CaCN2 (R-3m) was studied in GW (G₀W₀@PBEsol), where its calculated band-gap energy equals 5.46 eV.